Simulation summary

Compound & System & Theory & Remark & Result \\
\hline
CH₂ adsorbed on a silicon-terminated CoSi₂(111) slab precovered with 5.4 chlorine atoms per nm² & 1.12 nm² cell & optB88-vdW//rev-vdW-DF2 & the same calculation in rev-vdW-DF2 missed its lab check on clean surfaces; the surface itself rearranges; the layer rearranges into a lower form than its reference & E_form using CH₄ gas and H₂ gas as references 0.63 eV; change in adsorption energy relative to the clean surface (positive = weaker binding) -0.18 eV \\
Ti(cyclo[CCHCHCHCHCH]) adsorbed on Si/Ti-terminated Ti5Si3(0001) & - & optB88-vdW//rev-vdW-DF2 & the same calculation in rev-vdW-DF2 missed its lab check; its magnetic state may differ from rev-vdW-DF2's; the program warned about an electronic state & formation energy relative to Ti(s), CH₄(g) and H₂(g) 4.75 eV \\
C(ads) on Mo(110) predosed with O to 10.7 atoms per nm² & 1.12 nm² cell & r2SCAN+rVV10//rev-vdW-DF2 & the same calculation in rev-vdW-DF2 missed its lab check on clean surfaces; the layer has a lower arrangement that the search missed & E_form using CH₄ gas and H₂ gas as references 1.10 eV; change in adsorption energy relative to the clean surface (positive = weaker binding) 0.16 eV \\
SiF₂N(CH₃)₂ adsorbate on the Ni/Si-terminated NiSi(111) facet & - & r2SCAN+rVV10//rev-vdW-DF2 & the same calculation in rev-vdW-DF2 missed its lab check & formation energy against CH₄(g), NH₃(g), SiH₄(g), HF(g) and H₂(g) -2.95 eV \\
CF3C(O)O adsorbed on Ru(0001) & - & optB88-vdW//rev-vdW-DF2 & the same calculation in rev-vdW-DF2 missed its lab check & E_f (vs. H₂O(g), CH₄(g), HF(g), H₂(g)) 3.06 eV \\
interstitial fluorine in amorphous InGaZnO₄ quenched at 3 K/ps & at a site where it rests at charge -1 as a fluoride ion, with F bonded to Zn at 2.06 Å, Zn at 2.08 Å, Fermi level at the conduction band minimum, against ½F2 & r2SCAN & a learned potential made the glass; not checked against measurements; one site in one model & formation energy at charge -1 -2.87 eV \\
SiF on the (211) surface of rhodium & - & optB88-vdW//rev-vdW-DF2 & the same calculation in rev-vdW-DF2 missed its lab check & ΔEf (vs. HF(g), SiH₄(g), H₂(g)) -3.77 eV \\
an O vacancy near the interface of amorphous HfO2 on amorphous InGaZn4O7 & 6.7 Å into the amorphous InGaZn4O7 from interface 1, at a site bonded to 2 Ga + 1 Zn, Fermi level at the VBM of amorphous InGaZn4O7, against O2 molecules & r2SCAN & one site in one model; not converged with the cell's size; a lower structure may be missing; not checked against measurements & formation energy of the defect with charge q = +2 -0.20 eV \\
cyclic CH(SiH)CHCHCHCH adsorbed on Si-terminated Mo₃Si(110) & - & rev-vdW-DF2 & this method missed its lab check; some starts fell apart, so it may be short-lived & ΔEf (vs. SiH₄(g), CH₄(g), H₂(g)) 4.70 eV \\
interstitial H near the interface of amorphous SiO2 on amorphous InGaZnO4 & 0.6 Å into the amorphous SiO2 from interface 2, bonded to 1 O at charge +1, bonded to 1 Si at charge -1, Fermi level at the VBM of amorphous InGaZnO4, against H2 molecules & HSE06 & one site in one model; its depth differs with its charge; not checked against measurements & formation energy of the defect with charge q = -1 3.51 eV \\
CH₃CH₂CHC adsorbate on the Al/Rh-terminated RhAl(110) facet & - & rev-vdW-DF2 & this method missed its lab check & E_form using CH₄ gas and H₂ gas as references 3.59 eV \\
Mo(NH3) adsorbed on Mo/N-terminated β-Mo2N(001) & - & rev-vdW-DF2 & this method missed its lab check & E_f relative to Mo(s) and NH₃(g) 0.62 eV \\